First-principles data

At the r²SCAN level, W₂Ga₂Al₂Si [C2/m] shows a magnetization M of 0.00 μ_B/atom.
According to HSE, Fe₂GeO₅ [Pmc2₁] has a cell volume per atom of 14.3 Å³/atom.
According to r²SCAN, Co₃Ni₄B₃ [P6₃mc] has a largest atomic magnetic moment of 1.46 μB, a saturation magnetisation μ_0M_s of 0.53 T, a magnitude of the spin polarization at the Fermi level of 7 % and a min(E_non-FM) − EFM of 34 meV per magnetic atom.
According to r²SCAN, CaI₂ [Pbcn] has a density of 3.91 g/cm3, a decomposition energy ΔEd (compound minus competing phases) of 36 meV atom⁻¹ and an E_coh per atom of 3.36 eV/atom. Experiment gives CaI2 (P-3m1) a density of 3.96 g/cm³ (288 to 298 K) and a cohesive energy of 221.3 kcal/mol.
At the r2SCAN+D4 level, 3R-MoS2 [R3m] shows a computed lowest direct bandgap of 1.79 eV.
At the r²SCAN level, Fe₄Os [Fmmm] shows a magnetisation μ_0M computed with the r²SCAN functional of 0.00 T.
At the r²SCAN level, Cu₂Ge₂O₅ [C2] shows a cell volume per atom of 10.4 Å³/atom.
At the r2SCAN+rVV10 level, Cs₈CrO₅(N₃)₃F [P1] shows a cell volume per atom of 23.5 Å³/atom.
At the r²SCAN level, MgTi₂O₄ [R3m] shows a cell volume per atom of 10.9 Å³/atom.
At the r2SCAN+U level, Cu₂Co₃O₅ [P3m1] shows a cell volume per atom of 10.2 Å³/atom.
At the r²SCAN level, CuAlNF [I-42d] shows a cell volume per atom of 13.2 Å³/atom.
According to HSE, AgCuCdSiSe4 [I-4] has a computed lowest direct bandgap of 1.38 eV.
According to r2SCAN+U, FePO₄ [C2] has a formation energy of -1.88 eV/atom. Experiment gives FePO4 (phase not stated) a formation enthalpy of -299.6 kcal/mol (298 K).
At the r2SCAN+U level, alpha-MnO₂ shows a formation energy of -1.83 eV/atom. Experimentally, MnO2 (β, P42/mnm) has a formation enthalpy of -520 kJ/mol (298.15 K).
According to r²SCAN, Co₂Ni₃In [P2₁/m] has a cell volume per atom of 12.1 Å³/atom.
At the r2SCAN+rVV10 level, the (201) surface of NaZnBi [Pnma] shows a surface energy σ of 0.47 J m-2.
At the r2SCAN+rVV10 level, LaCu3Sb2 [P4/nmm] shows a density of 7.64 g/cm3, a decomposition energy ΔEd (compound minus competing phases) of 177 meV atom⁻¹, an E_coh per atom of 4.09 eV/atom and a DOS(EF) of 0.41 per eV per atom.
According to r²SCAN, MgCo₆P₄ [P6̄m2] has a formation energy of -0.54 eV/atom.
According to r2SCAN+U, ZnFe5O8 [F-43m] has a bulk elastic modulus of 181 GPa.
According to r2SCAN+U, Na₇CuOs₄Ta₄O₂₄ [R3] has a computed bandgap of 0.70 eV.
According to r²SCAN, MnHfTi4N5 [P4/nmm] has a cell volume per atom of 10.3 Å³/atom.
According to r²SCAN, Ca₂La₇Ni₃N₉ [C2/m] has a density of 6.21 g/cm3, a decomposition energy ΔEd (compound minus competing phases) of 21 meV atom⁻¹, an E_coh per atom of 5.45 eV/atom and a DOS(EF) of 0.31 per eV per atom.
According to r2SCAN+U, LaNiInRuO₆ [P1̄] has a largest atomic magnetic moment of 1.64 μB, a saturation magnetisation μ_0M_s of 0.00 T and a min(E_non-FM) − EFM of -28 meV per magnetic atom.
According to r²SCAN, WFeC [Pnma] has an elastic shear modulus of 136 GPa and a Young modulus of 354 GPa.